First-principles data

Interstitial Ni in alpha-Al2O3 (space group R-3c) was studied in HSE06 hybrid DFT, where its nearest-neighbour distance d_NN of Ni (neighbour: O), charge +3 equals 1.83 angstrom, its nearest-neighbour distance d_NN of Ni (neighbour: O), charge +2 equals 1.96 angstrom, its nearest-neighbour distance d_NN of Ni (neighbour: O), charge +1 equals 2.00 angstrom, its nearest-neighbour distance d_NN of Ni (neighbour: O), charge 0 equals 1.83 angstrom and its nearest-neighbour distance d_NN of Ni (neighbour: O), charge -2 equals 1.95 angstrom.